Computed values

Crystal & Symmetry & Case & Theory & Remark & Result \\
\hline
MgO & R-3m & +1.5% biaxial strain in the (0001) plane, other dimensions held & DFT-PBEsol & doubtful & hole conductivity effective mass (directional harmonic mean) 1.270 m_e \\
orthorhombic In$_2$Ga$_2$AlSb$_5$ & Imm2, no. 44 & (001) in-plane biaxial strain of -3% & PBE+D3(BJ) & doubtful & total energy per atom referenced to zero strain 13.48 meV/atom \\